Simulation summary

Calculations on HfVF6 (Fm-3m, No. 225) with r2SCAN+U yield a formation energy of -3.68 eV per atom. With r2SCAN+rVV10, we obtain for Li3TeSe3Cl (R3m, No. 160) a formation energy of -1.04 eV per atom. Calculations on Y3InN (Pm-3m, No. 221) with r2SCAN meta-GGA yield a formation energy of -1.18 eV per atom. With r2SCAN+U, we obtain for RbV4O8 (C2/m, No. 12) a formation energy of -2.48 eV per atom. With r2SCAN meta-GGA, we obtain for ordered Na0.8Li0.2H (Immm, No. 71) a formation energy of -0.30 eV per atom. Calculations on ZnTi6N4 (P6_3/mmc, No. 194) with r2SCAN meta-GGA yield a formation energy of -1.52 eV per atom. Calculations on HfRhZn (Pnma, No. 62) with r2SCAN meta-GGA yield a formation energy of -0.69 eV per atom. Calculations on V3Cr2 (I4/mmm, No. 139) with r2SCAN meta-GGA yield a formation energy of 0.02 eV per atom.